DFT results

Calculations on ZnMn₂N (No. 63) with r²SCAN yield a DOS(EF) of 0.30 per eV per atom.
Calculations on Ni₆VNb (No. 25) with r²SCAN yield a DOS(EF) of 0.76 per eV per atom.
Calculations on Sc₅Si₄ (No. 62) with r²SCAN yield a DOS(EF) of 0.75 per eV per atom.
With r²SCAN, we obtain for IrRu₂V (No. 1) a DOS(EF) of 0.66 per eV per atom.
With r²SCAN, we obtain for Al₂Au₄Ag₅ (No. 10) a DOS(EF) of 0.25 per eV per atom.
Calculations on Nb6MoIr (Amm2) with r²SCAN yield a DOS(EF) of 0.51 per eV per atom.
Calculations on SnZn₂Mg₅ (No. 140) with r²SCAN yield a DOS(EF) of 0.37 per eV per atom.
With r²SCAN, we obtain for W2Cu3Ga8 (I-43d) a DOS(EF) of 0.23 per eV per atom.
With r²SCAN, we obtain for AlIn₅Ti₄ (No. 83) a DOS(EF) of 0.52 per eV per atom.
With r²SCAN, we obtain for FeNi5Pd2 (I4/mmm) a DOS(EF) of 0.61 per eV per atom.
Calculations on BiPtHf₆ (No. 200) with r²SCAN yield a DOS(EF) of 0.63 per eV per atom.
With r²SCAN, we obtain for Ca2IrSi3 (Fmmm) a DOS(EF) of 0.47 per eV per atom.
With r²SCAN, we obtain for Al₉LaSr₂ (No. 166) a DOS(EF) of 0.44 per eV per atom.
With r²SCAN, we obtain for CuNiSc₆ (No. 139) a DOS(EF) of 0.79 per eV per atom.
With r²SCAN, we obtain for Y2Pt8P (Amm2) a DOS(EF) of 0.38 per eV per atom.
Calculations on Zr₃P₂ (No. 62) with r²SCAN yield a DOS(EF) of 0.47 per eV per atom.
Calculations on Rh4In3Ga (P4/mmm) with r²SCAN yield a DOS(EF) of 0.29 per eV per atom.
With r2SCAN+U+rVV10, we obtain for Rb3Cu2MnBr8 (P-3m1) a DOS(EF) of 0.32 per eV per atom.
Calculations on Rh2Ga3 (P-3m1) with r²SCAN yield a DOS(EF) of 0.57 per eV per atom.
With r²SCAN, we obtain for Cu₄Mg₃Y₂ (No. 12) a DOS(EF) of 0.49 per eV per atom.
Calculations on MoFe₂Si (No. 123) with r²SCAN yield a DOS(EF) of 0.25 per eV per atom.
With r²SCAN, we obtain for Zr₂O (No. 149) a DOS(EF) of 0.39 per eV per atom.
Calculations on In₃Mg₈ (No. 2) with r²SCAN yield a DOS(EF) of 0.33 per eV per atom.
Calculations on IrRhNiNb (No. 47) with r²SCAN yield a DOS(EF) of 0.38 per eV per atom.
Calculations on Au₂PtBa₃ (No. 65) with r²SCAN yield a DOS(EF) of 0.55 per eV per atom.
Calculations on Mo₆TaHf (No. 38) with r²SCAN yield a DOS(EF) of 0.53 per eV per atom.
Calculations on Cu₂Pd₅ (No. 15) with r²SCAN yield a DOS(EF) of 1.04 per eV per atom.
With r²SCAN, we obtain for NbRhO₄ (No. 65) a DOS(EF) of 0.13 per eV per atom.
Calculations on CuPt₄Sc₅ (No. 123) with r²SCAN yield a DOS(EF) of 0.53 per eV per atom.
Calculations on hcp In with r²SCAN yield a DOS(EF) of 0.44 per eV per atom.
Calculations on AuPd₃Te₆ (No. 146) with r2SCAN+rVV10 yield a DOS(EF) of 0.51 per eV per atom.
With r²SCAN, we obtain for Ca2Sn3 (Cmce) a DOS(EF) of 0.44 per eV per atom.